Calculated properties

According to harmonic transition-state theory on RPBE//rev-vdW-DF2, CCHCHC(CH)CHC* dissociation into CCHCHCCHC* and CH* on Ru(0001) has a log10 of the forward rate constant in s⁻¹ (200 °C) of 9.0, a log10 of the forward rate constant in s⁻¹ (300 °C) of 9.8, a log10 of the forward rate constant in s⁻¹ (400 °C) of 10.4 and a log10 of the backward rate constant in s⁻¹ (300 °C, per site at unit coverages) of 4.7.